Relaxed structures from a DFT study of these cases:
- H2 adsorbed on hydroxylated monoclinic ZrO2(-111), with 4.5 bridging OH per nm², carrying the product of Mo(PhEt)2 → Mo(PhEt)* + PhEt
- the reaction Mo(PhEt)* + H2 → Mo(H2)* + PhEt (with the co-reactant's H-H bond parted) on hydroxylated monoclinic ZrO2(-111), with 4.5 bridging OH per nm², carrying the product of Mo(PhEt)2 → Mo(PhEt)* + PhEt
- the reaction Mo(PhEt)* + H2 → MoH(PhEt·H)* on hydroxylated monoclinic ZrO2(-111), with 4.5 bridging OH per nm², carrying the product of Mo(PhEt)2 → Mo(PhEt)* + PhEt

They can include metastable forms and reference structures, such as a clean host or a free molecule. Learned potentials proposed many of the starting structures, and made any amorphous part.

A slab (C8H24MoO78Zr36), relaxed in r2SCAN+rVV10 with the first 45 atoms held:
147
Lattice="11.9703 0 0 -4.9808 11.1149 0 0 0 30" pbc="T T F"
H 0.136 2.003 6.001
H 6.455 5.707 6.001
H 0.808 9.414 6
H 7.439 2.711 6.131
H 1.79 6.416 6.131
H -3.862 10.115 6.135
O -0.314 2.757 6.399
O 6.005 6.461 6.4
O 0.357 10.167 6.4
O 7.946 3.331 6.665
O 2.297 7.037 6.664
O -3.355 10.739 6.665
O 10.665 0.424 7.316
O 5.014 4.129 7.315
O -0.636 7.834 7.316
O 4.149 0.677 7.63
O 8.146 0.699 7.563
Zr 9.684 2.355 7.648
O -1.501 4.382 7.631
O 2.496 4.404 7.561
Zr 4.033 6.059 7.648
O -3.155 8.109 7.562
O 4.819 8.087 7.63
Zr -1.617 9.764 7.648
Zr 3.741 2.632 8.046
Zr -1.91 6.337 8.046
Zr 4.411 10.042 8.046
Zr 6.226 0.108 8.101
Zr 0.575 3.813 8.1
Zr 6.894 7.518 8.101
O 1.751 2.014 8.175
O 8.07 5.719 8.178
O 2.42 9.424 8.178
Zr 0.501 0.4 8.405
Zr 6.821 4.106 8.405
Zr 1.17 7.811 8.405
O 5.89 2.14 8.743
O 0.24 5.845 8.743
O 6.559 9.55 8.743
O -0.659 2.231 9.026
O 5.661 5.936 9.027
O 0.01 9.641 9.027
O 8.57 3.07 9.241
O 2.919 6.775 9.241
O -2.731 10.48 9.241
O 3.79 3.005 9.988
O -1.852 6.723 9.989
O 4.472 10.414 9.99
O 6.68 0.195 10.313
O 1.029 3.894 10.328
O 7.361 7.61 10.324
O 0.252 0.31 10.548
O 6.558 4.018 10.543
O 0.91 7.73 10.544
Zr 5.56 2.035 10.841
Zr 6.23 9.434 10.839
Zr -0.111 5.753 10.885
O 4.244 0.468 11.035
O -1.407 4.165 11.026
O 4.916 7.879 11.014
Zr -0.28 2.336 11.164
Zr 6.04 6.049 11.164
Zr 0.399 9.744 11.167
Zr 8.618 3.55 11.256
Zr 2.966 7.259 11.256
Zr -2.67 10.97 11.267
O 9.739 1.721 11.4
O 4.088 5.43 11.409
O -1.56 9.154 11.439
Zr 8.427 0.157 11.582
Zr 2.765 3.87 11.582
Zr -2.831 7.544 11.602
O 1.777 1.862 11.906
O 8.095 5.574 11.88
O 2.465 9.285 11.864
O 7.293 1.984 12.103
O 1.649 5.71 12.107
O -3.995 9.399 12.134
O 4.538 2.894 12.439
O 5.247 10.324 12.448
O -1.117 6.603 12.471
O -0.233 2.792 13.199
O 6.073 6.522 13.181
O 0.468 10.23 13.18
O 8.967 3.616 13.376
O 3.331 7.367 13.39
O -2.341 11.081 13.483
O 8.099 0.045 13.68
O 2.429 3.779 13.678
O -3.2 7.441 13.708
Zr 7.825 5.472 14.006
Zr 2.194 9.172 14.011
Zr 1.51 1.787 14.054
O 0.895 7.597 14.243
Zr -3.596 9.435 14.247
Zr 7.785 2.08 14.308
O 6.582 3.889 14.283
Zr 2.071 5.81 14.324
Zr 4.581 3.32 14.367
Zr 5.262 10.658 14.395
O 0.307 0.141 14.466
Zr -1.091 6.961 14.567
Zr -0.574 11.11 14.747
O 5.839 1.532 14.84
O 9.843 1.508 14.778
Zr -1.36 3.518 14.778
O 4.166 5.246 14.82
Zr 4.953 7.245 14.782
O 6.471 8.863 14.783
O 0.178 5.188 14.872
O -1.544 9.065 14.901
O 3.313 1.837 15.107
O -2.353 5.375 15.053
O 3.99 9.174 15.12
O 6.724 6.319 15.742
O 1.12 9.989 15.706
O 0.378 2.604 15.775
O 8.645 3.094 16.038
O 2.94 6.866 16.026
H 7.266 7.026 16.126
H 0.876 3.253 16.282
H 8.186 3.843 16.436
H 2.472 7.614 16.416
H 1.592 10.5 16.37
O -1.512 10.749 16.635
Mo -1.564 8.658 16.942
H -0.857 5.629 17.096
H 8.667 6.137 17.244
H 3.266 0.31 17.283
H 8.604 0.791 17.26
H 8.498 0.082 17.475
C -1.207 6.511 17.615
C -2.591 6.793 17.721
H 0.791 7.193 18.062
C -0.264 7.385 18.217
H 1.871 9.317 18.162
C -3.026 7.925 18.467
H 7.889 8.155 18.541
C -0.683 8.501 18.997
C -2.073 8.74 19.127
C 1.752 9.258 19.247
H -0.014 10.475 19.44
H 2.137 8.288 19.567
H -2.404 9.635 19.643
C 0.296 9.445 19.651
H 2.379 10.028 19.699
H 0.216 9.329 20.739

A slab (C8H24MoO78Zr36), relaxed in r2SCAN+rVV10 with the first 45 atoms held:
147
Lattice="11.9703 0 0 -4.9808 11.1149 0 0 0 30" pbc="T T F"
H 0.136 2.003 6.001
H 6.455 5.707 6.001
H 0.808 9.414 6
H 7.439 2.711 6.131
H 1.79 6.416 6.131
H -3.862 10.115 6.135
O -0.314 2.757 6.399
O 6.005 6.461 6.4
O 0.357 10.167 6.4
O 7.946 3.331 6.665
O 2.297 7.037 6.664
O -3.355 10.739 6.665
O 10.665 0.424 7.316
O 5.014 4.129 7.315
O -0.636 7.834 7.316
O 4.149 0.677 7.63
O 8.146 0.699 7.563
Zr 9.684 2.355 7.648
O -1.501 4.382 7.631
O 2.496 4.404 7.561
Zr 4.033 6.059 7.648
O -3.155 8.109 7.562
O 4.819 8.087 7.63
Zr -1.617 9.764 7.648
Zr 3.741 2.632 8.046
Zr -1.91 6.337 8.046
Zr 4.411 10.042 8.046
Zr 6.226 0.108 8.101
Zr 0.575 3.813 8.1
Zr 6.894 7.518 8.101
O 1.751 2.014 8.175
O 8.07 5.719 8.178
O 2.42 9.424 8.178
Zr 0.501 0.4 8.405
Zr 6.821 4.106 8.405
Zr 1.17 7.811 8.405
O 5.89 2.14 8.743
O 0.24 5.845 8.743
O 6.559 9.55 8.743
O -0.659 2.231 9.026
O 5.661 5.936 9.027
O 0.01 9.641 9.027
O 8.57 3.07 9.241
O 2.919 6.775 9.241
O -2.731 10.48 9.241
O 3.791 3.004 9.987
O -1.852 6.723 9.988
O 4.471 10.413 9.99
O 6.68 0.194 10.313
O 1.028 3.894 10.328
O 7.361 7.61 10.324
O 0.252 0.31 10.547
O 6.558 4.018 10.543
O 0.909 7.73 10.544
Zr 5.561 2.035 10.841
Zr 6.23 9.434 10.838
Zr -0.111 5.753 10.884
O 4.245 0.468 11.036
O -1.407 4.164 11.027
O 4.917 7.878 11.014
Zr -0.281 2.336 11.165
Zr 6.04 6.049 11.164
Zr 0.399 9.744 11.167
Zr 8.617 3.548 11.257
Zr 2.966 7.26 11.256
Zr -2.67 10.971 11.267
O 9.739 1.72 11.399
O 4.088 5.431 11.409
O -1.56 9.154 11.441
Zr 8.427 0.157 11.582
Zr 2.765 3.871 11.58
Zr -2.832 7.544 11.602
O 1.776 1.863 11.905
O 8.096 5.572 11.881
O 2.464 9.285 11.865
O 7.292 1.984 12.105
O 1.65 5.711 12.105
O -3.995 9.4 12.133
O 4.538 2.895 12.437
O 5.247 10.324 12.446
O -1.118 6.603 12.468
O -0.238 2.785 13.202
O 6.074 6.521 13.182
O 0.47 10.229 13.184
O 8.969 3.612 13.378
O 3.335 7.371 13.391
O -2.341 11.082 13.481
O 8.101 0.045 13.679
O 2.428 3.779 13.675
O -3.201 7.44 13.706
Zr 7.827 5.47 14.008
Zr 2.195 9.172 14.015
Zr 1.508 1.788 14.054
O 0.895 7.592 14.23
Zr -3.596 9.436 14.244
Zr 7.785 2.079 14.317
O 6.583 3.888 14.285
Zr 2.07 5.809 14.321
Zr 4.581 3.321 14.365
Zr 5.262 10.657 14.393
O 0.307 0.141 14.465
Zr -1.089 6.962 14.562
Zr -0.575 11.112 14.745
O 5.834 1.533 14.834
O 9.838 1.502 14.795
Zr -1.362 3.517 14.783
O 4.166 5.246 14.82
Zr 4.954 7.245 14.783
O 6.47 8.863 14.782
O 0.178 5.187 14.87
O -1.551 9.063 14.897
O 3.312 1.84 15.107
O -2.35 5.379 15.054
O 3.989 9.178 15.128
O 6.727 6.317 15.744
O 1.104 9.974 15.703
O 0.379 2.605 15.776
O 8.651 3.107 16.035
O 2.939 6.868 16.022
H 7.271 7.02 16.132
H 0.879 3.251 16.285
H 8.195 3.86 16.428
H 2.469 7.617 16.408
H 1.535 10.383 16.458
O -1.525 10.755 16.627
Mo -1.55 8.667 16.942
H -0.824 5.639 17.086
H 3.246 0.32 17.27
H 8.7 6.135 17.28
C -1.169 6.521 17.61
H 6.686 1.042 17.678
C -2.552 6.796 17.741
H 7.412 0.971 17.827
H 0.837 7.234 18.024
C -0.221 7.407 18.188
C -2.982 7.93 18.489
H 7.933 8.152 18.581
H 1.258 9.49 18.922
C -0.638 8.525 18.971
C -2.025 8.752 19.136
C 0.381 9.444 19.579
H -0.024 10.46 19.634
H -2.353 9.648 19.652
H 1.241 7.981 20.931
C 0.815 8.985 20.972
H 1.564 9.657 21.395
H -0.039 8.955 21.65

A slab (C8H22MoO78Zr36), relaxed in r2SCAN+rVV10 with the first 45 atoms held:
145
Lattice="11.9703 0 0 -4.9808 11.1149 0 0 0 30" pbc="T T F"
H 0.136 2.003 6.001
H 6.455 5.707 6.001
H 0.808 9.414 6
H 7.439 2.711 6.131
H 1.79 6.416 6.131
H -3.862 10.115 6.135
O -0.314 2.757 6.399
O 6.005 6.461 6.4
O 0.357 10.167 6.4
O 7.946 3.331 6.665
O 2.297 7.037 6.664
O -3.355 10.739 6.665
O 10.665 0.424 7.316
O 5.014 4.129 7.315
O -0.636 7.834 7.316
O 4.149 0.677 7.63
O 8.146 0.699 7.563
Zr 9.684 2.355 7.648
O -1.501 4.382 7.631
O 2.496 4.404 7.561
Zr 4.033 6.059 7.648
O -3.155 8.109 7.562
O 4.819 8.087 7.63
Zr -1.617 9.764 7.648
Zr 3.741 2.632 8.046
Zr -1.91 6.337 8.046
Zr 4.411 10.042 8.046
Zr 6.226 0.108 8.101
Zr 0.575 3.813 8.1
Zr 6.894 7.518 8.101
O 1.751 2.014 8.175
O 8.07 5.719 8.178
O 2.42 9.424 8.178
Zr 0.501 0.4 8.405
Zr 6.821 4.106 8.405
Zr 1.17 7.811 8.405
O 5.89 2.14 8.743
O 0.24 5.845 8.743
O 6.559 9.55 8.743
O -0.659 2.231 9.026
O 5.661 5.936 9.027
O 0.01 9.641 9.027
O 8.57 3.07 9.241
O 2.919 6.775 9.241
O -2.731 10.48 9.241
O 3.794 3.014 9.986
O -1.855 6.722 9.992
O 4.469 10.415 9.99
O 6.683 0.191 10.309
O 1.029 3.9 10.327
O 7.363 7.61 10.328
O 0.246 0.31 10.547
O 6.56 4.02 10.545
O 0.913 7.73 10.543
Zr 5.559 2.032 10.84
Zr 6.24 9.433 10.845
Zr -0.112 5.754 10.878
O 4.242 0.469 11.014
O -1.408 4.165 11.023
O 4.917 7.878 11.011
Zr -0.282 2.34 11.161
Zr 6.044 6.051 11.167
Zr 0.392 9.745 11.151
Zr 8.616 3.551 11.258
Zr 2.97 7.26 11.259
Zr -2.68 10.965 11.264
O 9.74 1.719 11.406
O 4.091 5.432 11.416
O -1.554 9.151 11.428
Zr 8.426 0.156 11.579
Zr 2.767 3.872 11.579
Zr -2.84 7.559 11.621
O 1.775 1.872 11.891
O 8.098 5.575 11.888
O 2.45 9.283 11.881
O 7.291 1.983 12.101
O 1.654 5.71 12.114
O -3.995 9.402 12.142
O 4.537 2.885 12.44
O 5.226 10.306 12.443
O -1.11 6.601 12.471
O -0.231 2.806 13.197
O 6.082 6.536 13.186
O 0.466 10.274 13.167
O 8.971 3.61 13.379
O 3.347 7.377 13.395
O -2.326 11.079 13.425
O 8.096 0.048 13.687
O 2.442 3.769 13.683
O -3.197 7.453 13.717
Zr 1.515 1.79 14.031
Zr 7.837 5.481 14.012
Zr 2.193 9.181 14.018
Zr 7.776 2.082 14.312
O 6.584 3.889 14.281
Zr 2.105 5.805 14.328
O 0.934 7.593 14.268
Zr -3.563 9.475 14.33
O 0.29 0.169 14.383
Zr 4.59 3.303 14.368
Zr 5.263 10.66 14.383
Zr -1.053 6.92 14.541
Zr -0.612 11.073 14.7
O 5.829 1.513 14.836
O 9.841 1.503 14.794
Zr -1.36 3.499 14.782
O 4.185 5.24 14.807
Zr 4.968 7.251 14.789
O 6.484 8.895 14.822
O -1.415 8.986 14.816
O 0.212 5.173 14.887
O 3.319 1.805 15.113
O -2.34 5.359 15.061
O 3.98 9.182 15.128
O 6.74 6.326 15.745
O 1.043 10.022 15.745
O 0.395 2.58 15.776
O 8.628 3.088 16.04
O 2.993 6.856 16.037
H 7.294 7.03 16.121
O -2.424 10.55 16.14
H 0.889 3.264 16.242
H 1.558 10.626 16.291
H 8.17 3.842 16.428
H 2.54 7.613 16.425
H 2.135 0.081 16.717
Mo -1.683 8.655 16.841
H -0.861 5.676 17.126
H 8.664 6.14 17.346
C -1.208 6.575 17.618
C -2.592 6.826 17.779
H 0.79 7.325 17.947
H 1.933 9.353 18.042
C -0.262 7.505 18.119
C -3.038 7.986 18.477
H 7.875 8.178 18.6
C -0.692 8.643 18.866
C -2.077 8.853 19.057
C 1.754 9.392 19.118
H 0.006 10.654 19.088
C 0.286 9.651 19.431
H 2.091 8.446 19.545
H 2.377 10.184 19.535
H -2.404 9.757 19.56
H 0.157 9.666 20.519

A slab (C8H24MoO78Zr36), relaxed in r2SCAN+rVV10 with the first 45 atoms held:
147
Lattice="11.9703 0 0 -4.9808 11.1149 0 0 0 30" pbc="T T F"
H 0.136 2.003 6.001
H 6.455 5.707 6.001
H 0.808 9.414 6
H 7.439 2.711 6.131
H 1.79 6.416 6.131
H -3.862 10.115 6.135
O -0.314 2.757 6.399
O 6.005 6.461 6.4
O 0.357 10.167 6.4
O 7.946 3.331 6.665
O 2.297 7.037 6.664
O -3.355 10.739 6.665
O 10.665 0.424 7.316
O 5.014 4.129 7.315
O -0.636 7.834 7.316
O 4.149 0.677 7.63
O 8.146 0.699 7.563
Zr 9.684 2.355 7.648
O -1.501 4.382 7.631
O 2.496 4.404 7.561
Zr 4.033 6.059 7.648
O -3.155 8.109 7.562
O 4.819 8.087 7.63
Zr -1.617 9.764 7.648
Zr 3.741 2.632 8.046
Zr -1.91 6.337 8.046
Zr 4.411 10.042 8.046
Zr 6.226 0.108 8.101
Zr 0.575 3.813 8.1
Zr 6.894 7.518 8.101
O 1.751 2.014 8.175
O 8.07 5.719 8.178
O 2.42 9.424 8.178
Zr 0.501 0.4 8.405
Zr 6.821 4.106 8.405
Zr 1.17 7.811 8.405
O 5.89 2.14 8.743
O 0.24 5.845 8.743
O 6.559 9.55 8.743
O -0.659 2.231 9.026
O 5.661 5.936 9.027
O 0.01 9.641 9.027
O 8.57 3.07 9.241
O 2.919 6.775 9.241
O -2.731 10.48 9.241
O 3.791 3.005 9.987
O -1.851 6.724 9.988
O 4.471 10.415 9.991
O 6.681 0.194 10.315
O 1.028 3.894 10.326
O 7.361 7.611 10.324
O 0.252 0.31 10.548
O 6.558 4.018 10.543
O 0.909 7.73 10.545
Zr 5.562 2.035 10.841
Zr 6.225 9.436 10.842
Zr -0.111 5.752 10.884
O 4.246 0.468 11.035
O -1.408 4.166 11.024
O 4.915 7.878 11.013
Zr -0.28 2.337 11.164
Zr 6.04 6.05 11.162
Zr 0.4 9.745 11.169
Zr 8.618 3.549 11.256
Zr 2.965 7.259 11.256
Zr -2.669 10.972 11.266
O 9.741 1.722 11.401
O 4.088 5.431 11.41
O -1.559 9.153 11.443
Zr 8.431 0.156 11.588
Zr 2.765 3.87 11.579
Zr -2.832 7.543 11.599
O 1.778 1.863 11.903
O 8.095 5.575 11.878
O 2.464 9.284 11.865
O 7.294 1.984 12.105
O 1.648 5.708 12.103
O -3.995 9.4 12.13
O 4.537 2.895 12.435
O -1.119 6.6 12.473
O 5.246 10.319 12.454
O -0.229 2.802 13.196
O 6.076 6.526 13.18
O 0.469 10.228 13.186
O 8.965 3.619 13.376
O 3.33 7.366 13.39
O -2.337 11.084 13.481
O 8.102 0.043 13.682
O 2.43 3.779 13.675
O -3.199 7.443 13.705
Zr 7.826 5.472 14.005
Zr 2.197 9.17 14.014
Zr 1.509 1.789 14.051
O 0.89 7.587 14.227
Zr -3.602 9.438 14.235
Zr 7.781 2.081 14.312
O 6.581 3.894 14.282
Zr 2.065 5.806 14.321
O 0.305 0.145 14.444
Zr 4.578 3.321 14.364
Zr 5.258 10.66 14.411
Zr -1.092 6.972 14.563
Zr 4.409 0 14.75
O 5.827 1.544 14.82
O 9.842 1.516 14.767
Zr -1.361 3.525 14.772
O 4.166 5.249 14.821
Zr 4.954 7.24 14.777
O 6.473 8.862 14.787
O 0.175 5.187 14.876
O -1.57 9.07 14.919
O 3.306 1.84 15.112
O -2.349 5.383 15.05
O 3.988 9.163 15.124
O 6.726 6.317 15.743
O 1.112 9.992 15.669
O 0.368 2.594 15.778
O 8.646 3.097 16.035
O 2.92 6.857 16.028
H 7.267 7.023 16.129
H 0.868 3.237 16.29
H 8.184 3.842 16.437
H 2.438 7.597 16.413
H 1.414 10.16 16.565
O -1.47 10.765 16.658
H 10.705 0.215 16.865
Mo -1.581 8.677 16.969
H 5.67 10.59 16.98
H -0.745 5.69 17.113
H 8.752 6.079 17.173
H 3.297 0.338 17.29
C -1.158 6.546 17.631
C -2.557 6.76 17.685
H 0.786 7.312 18.199
C -0.286 7.455 18.29
H 0.814 10.804 18.315
C -3.079 7.863 18.418
H 7.824 8.041 18.447
H 1.844 9.364 18.507
C 1.24 10.105 19.039
C -0.795 8.533 19.072
C -2.198 8.711 19.133
H -2.595 9.577 19.652
H 1.913 10.666 19.688
C 0.127 9.441 19.846
H -0.473 10.218 20.327
H 0.578 8.86 20.659

A slab (C8H24MoO78Zr36), relaxed in r2SCAN+rVV10 with the first 45 atoms held:
147
Lattice="11.9703 0 0 -4.9808 11.1149 0 0 0 30" pbc="T T F"
H 0.136 2.003 6.001
H 6.455 5.707 6.001
H 0.808 9.414 6
H 7.439 2.711 6.131
H 1.79 6.416 6.131
H -3.862 10.115 6.135
O -0.314 2.757 6.399
O 6.005 6.461 6.4
O 0.357 10.167 6.4
O 7.946 3.331 6.665
O 2.297 7.037 6.664
O -3.355 10.739 6.665
O 10.665 0.424 7.316
O 5.014 4.129 7.315
O -0.636 7.834 7.316
O 4.149 0.677 7.63
O 8.146 0.699 7.563
Zr 9.684 2.355 7.648
O -1.501 4.382 7.631
O 2.496 4.404 7.561
Zr 4.033 6.059 7.648
O -3.155 8.109 7.562
O 4.819 8.087 7.63
Zr -1.617 9.764 7.648
Zr 3.741 2.632 8.046
Zr -1.91 6.337 8.046
Zr 4.411 10.042 8.046
Zr 6.226 0.108 8.101
Zr 0.575 3.813 8.1
Zr 6.894 7.518 8.101
O 1.751 2.014 8.175
O 8.07 5.719 8.178
O 2.42 9.424 8.178
Zr 0.501 0.4 8.405
Zr 6.821 4.106 8.405
Zr 1.17 7.811 8.405
O 5.89 2.14 8.743
O 0.24 5.845 8.743
O 6.559 9.55 8.743
O -0.659 2.231 9.026
O 5.661 5.936 9.027
O 0.01 9.641 9.027
O 8.57 3.07 9.241
O 2.919 6.775 9.241
O -2.731 10.48 9.241
O 3.796 3.005 9.986
O -1.852 6.729 9.988
O 4.472 10.418 9.988
O 6.679 0.197 10.317
O 1.027 3.893 10.322
O 7.365 7.611 10.326
O 0.25 0.308 10.548
O 6.563 4.021 10.545
O 0.907 7.73 10.544
Zr 5.564 2.036 10.845
Zr 6.227 9.434 10.836
Zr -0.111 5.755 10.886
O 4.245 0.469 11.033
O -1.41 4.167 11.017
O 4.92 7.876 11.008
Zr -0.282 2.34 11.162
Zr 6.043 6.051 11.167
Zr 2.967 7.258 11.248
Zr 0.398 9.744 11.178
Zr 8.619 3.552 11.258
Zr -2.668 10.976 11.263
O 9.738 1.723 11.405
O 4.096 5.429 11.409
O -1.563 9.156 11.453
Zr 8.424 0.158 11.584
Zr 2.769 3.869 11.572
Zr -2.825 7.535 11.606
O 1.774 1.87 11.892
O 8.095 5.579 11.892
O 2.471 9.282 11.851
O 7.298 1.989 12.108
O 1.658 5.701 12.087
O -3.998 9.398 12.135
O 4.538 2.892 12.44
O 5.233 10.312 12.443
O -1.122 6.6 12.471
O -0.242 2.806 13.195
O 6.085 6.533 13.193
O 0.486 10.233 13.189
O 8.973 3.638 13.386
O 3.346 7.365 13.376
O -2.349 11.099 13.474
O 8.092 0.035 13.685
O 2.43 3.773 13.667
O -3.189 7.453 13.733
Zr 1.498 1.802 14.038
Zr 7.829 5.472 14.024
Zr 2.199 9.147 13.993
O 0.885 7.579 14.125
Zr -3.608 9.458 14.211
Zr 7.778 2.082 14.315
O 6.576 3.888 14.276
Zr 2.052 5.8 14.296
O 0.278 0.16 14.393
Zr 4.575 3.307 14.372
Zr 5.245 10.662 14.387
Zr -1.094 6.996 14.585
O 5.839 1.513 14.815
O 9.831 1.509 14.779
Zr -1.366 3.537 14.782
O 0.162 5.183 14.824
O 4.162 5.241 14.813
Zr 4.944 7.238 14.778
O 6.477 8.872 14.802
Zr -0.596 11.097 14.773
O -1.613 9.108 14.939
O 3.288 1.825 15.115
O -2.356 5.411 15.102
O 3.984 9.167 15.121
O 1.018 9.783 15.726
O 0.365 2.594 15.768
O 6.7 6.282 15.762
O 8.643 3.111 16.031
O 2.884 6.868 15.983
H 0.872 3.191 16.329
H 7.211 6.933 16.257
H 8.191 3.857 16.44
H 2.36 7.58 16.373
H 1.45 10.192 16.485
H -3.986 10.374 16.605
H -3.413 9.916 16.81
O -1.013 10.91 16.818
H -0.453 5.674 17.029
Mo -0.851 8.753 16.979
H -2.833 6.441 17.252
H 3.438 0.389 17.353
C -0.689 6.571 17.587
C -2.038 7.016 17.711
H 1.389 6.994 18.038
H 2.646 9.187 18.099
C 0.365 7.329 18.167
H 1.751 10.715 18.31
C -2.335 8.16 18.506
H -3.36 8.482 18.651
C 2.218 9.874 18.834
C 0.088 8.454 19.004
C -1.267 8.827 19.166
H 3.045 10.28 19.42
C 1.193 9.18 19.729
H -1.481 9.75 19.7
H 1.713 8.468 20.379
H 0.743 9.923 20.393

A slab (C8H22MoO78Zr36), relaxed in r2SCAN+rVV10 with the first 45 atoms held:
145
Lattice="11.9703 0 0 -4.9808 11.1149 0 0 0 30" pbc="T T F"
H 0.136 2.003 6.001
H 6.455 5.707 6.001
H 0.808 9.414 6
H 7.439 2.711 6.131
H 1.79 6.416 6.131
H -3.862 10.115 6.135
O -0.314 2.757 6.399
O 6.005 6.461 6.4
O 0.357 10.167 6.4
O 7.946 3.331 6.665
O 2.297 7.037 6.664
O -3.355 10.739 6.665
O 10.665 0.424 7.316
O 5.014 4.129 7.315
O -0.636 7.834 7.316
O 4.149 0.677 7.63
O 8.146 0.699 7.563
Zr 9.684 2.355 7.648
O -1.501 4.382 7.631
O 2.496 4.404 7.561
Zr 4.033 6.059 7.648
O -3.155 8.109 7.562
O 4.819 8.087 7.63
Zr -1.617 9.764 7.648
Zr 3.741 2.632 8.046
Zr -1.91 6.337 8.046
Zr 4.411 10.042 8.046
Zr 6.226 0.108 8.101
Zr 0.575 3.813 8.1
Zr 6.894 7.518 8.101
O 1.751 2.014 8.175
O 8.07 5.719 8.178
O 2.42 9.424 8.178
Zr 0.501 0.4 8.405
Zr 6.821 4.106 8.405
Zr 1.17 7.811 8.405
O 5.89 2.14 8.743
O 0.24 5.845 8.743
O 6.559 9.55 8.743
O -0.659 2.231 9.026
O 5.661 5.936 9.027
O 0.01 9.641 9.027
O 8.57 3.07 9.241
O 2.919 6.775 9.241
O -2.731 10.48 9.241
O 3.79 3.005 9.987
O -1.852 6.723 9.989
O 4.472 10.414 9.99
O 6.679 0.194 10.313
O 1.028 3.894 10.327
O 7.362 7.61 10.325
O 0.252 0.31 10.548
O 6.559 4.019 10.543
O 0.909 7.73 10.544
Zr 5.561 2.036 10.841
Zr 6.229 9.434 10.838
Zr -0.111 5.753 10.885
O 4.245 0.468 11.036
O -1.407 4.165 11.027
O 4.916 7.878 11.014
Zr -0.281 2.336 11.165
Zr 6.04 6.049 11.163
Zr 0.399 9.744 11.169
Zr 8.617 3.548 11.257
Zr 2.966 7.26 11.255
Zr -2.669 10.972 11.267
O 9.74 1.721 11.398
O 4.089 5.431 11.411
O -1.56 9.153 11.442
Zr 8.427 0.158 11.581
Zr 2.765 3.87 11.58
Zr -2.831 7.543 11.601
O 1.776 1.863 11.905
O 8.096 5.573 11.881
O 2.464 9.285 11.863
O 7.292 1.984 12.103
O 1.649 5.709 12.104
O -3.996 9.4 12.132
O 4.536 2.895 12.435
O 5.248 10.323 12.447
O -1.118 6.601 12.472
O -0.236 2.789 13.202
O 6.076 6.525 13.181
O 0.47 10.23 13.185
O 8.968 3.612 13.378
O 3.333 7.37 13.39
O -2.341 11.082 13.482
O 8.104 0.045 13.675
O 2.428 3.779 13.676
O -3.198 7.442 13.708
Zr 7.828 5.469 14.006
Zr 2.198 9.172 14.013
Zr 1.507 1.788 14.054
O 0.893 7.589 14.226
Zr -3.6 9.437 14.239
Zr 7.782 2.079 14.316
O 6.58 3.893 14.276
Zr 2.067 5.808 14.321
Zr 4.578 3.322 14.364
Zr 5.259 10.659 14.395
O 0.305 0.143 14.465
Zr -1.09 6.97 14.565
Zr 4.408 -0.001 14.75
O 5.829 1.542 14.822
O 9.839 1.504 14.795
Zr -1.362 3.517 14.783
O 4.166 5.249 14.82
Zr 4.955 7.244 14.778
O 6.47 8.863 14.785
O 0.176 5.189 14.875
O -1.566 9.068 14.919
O 3.308 1.839 15.11
O -2.347 5.38 15.051
O 3.99 9.174 15.125
O 6.726 6.316 15.743
O 1.112 9.989 15.672
O 0.378 2.605 15.776
O 8.638 3.104 16.034
O 2.926 6.863 16.025
H 7.266 7.022 16.132
H 0.878 3.254 16.282
H 8.177 3.852 16.431
H 2.447 7.604 16.412
H 1.443 10.201 16.548
O -1.475 10.766 16.656
Mo -1.575 8.677 16.968
H -0.746 5.688 17.108
H 8.751 6.086 17.176
H 3.285 0.34 17.284
C -1.155 6.545 17.63
C -2.554 6.762 17.69
H 0.793 7.306 18.188
C -0.278 7.452 18.284
H 0.818 10.807 18.303
C -3.069 7.867 18.424
H 7.835 8.049 18.458
H 1.853 9.37 18.489
C 1.25 10.109 19.025
C -0.781 8.531 19.07
C -2.184 8.712 19.136
H -2.575 9.584 19.649
H 1.926 10.671 19.671
C 0.143 9.442 19.837
H -0.457 10.219 20.319
H 0.599 8.864 20.65
